MACE-MPA-0 (machine-learned potential) predicts that ScAl₃O₆ (R3) has a formation energy from the elements of -3.25 eV per atom.

DFT-HSE06 gives a (010)-oriented In₃P₂Sb surface (Imm2) (12.9-Å-thick slab) an E_vac − E_VBM of 4.95 eV.

DFT-PBEsol predicts that a (0001)-oriented hexagonal diamond tin surface (hydrogen-terminated film, 7.6 Å thick) has an E_vac − E_CBM of 4.43 eV.

RPBE predicts that a (001)-oriented TiGe₂O₆ surface (C2) (5.8-Å-thick slab) (remark: doubtful: it includes the strain energy of another functional's geometry) has an E_surf of 1.44 J m-2.

PBE+U predicts that Ag substituting for Mn in MnN2O6 (Pa-3) (1 in 4) has a total magnetic moment per cell of 14 μ_B and a maximum site-projected spin moment of 4.451 μ_B.

DFT-PBE predicts that bismuth at the tin position (Bi_Sn) (next to 3 S and 3 Se) in Pb₃Sn₂S₄Se (Cm) (on 1 of 6 sublattice sites) has an energy of substitution of 0.67 eV.

DFT-PBEsol predicts that a (11-20)-oriented InGaAlAs₃ surface (P3m1) (4.1-Å-thick slab) has a theoretical lowest direct bandgap of 1.735 eV.

PBE+D3(BJ) predicts that an ultrathin sheet of ordered Hf₀.₅Zr₀.₅SeTe (Pm) (2 ML) has a cleaving energy of 0.49 J m-2.

DFT-PBEsol gives a film with its surfaces parallel to the (110) planes of gallium antimonide (~9 Å thick, outermost Sb replaced by As) a theoretical band gap Eg of 0.57 eV.

DFT (LDA) predicts that the (111) surface of L12 Ni3Pd (Pm-3m) (8.4 Å film) has a net magnetic moment μ of 0.57 Bohr magnetons per atom.

rev-vdW-DF2 predicts that an ultrathin sheet of ZrPtS₂Te₂ (Pm) (1 layer thick) (remark: doubtful) has an electron work function of 4.56 eV.

DFT-PBE predicts that a (11-20)-oriented ordered Ga₀.₆Al₀.₄As surface (R3m) (4.1-Å-thick slab) has an E_vac − E_CBM of 3.66 eV.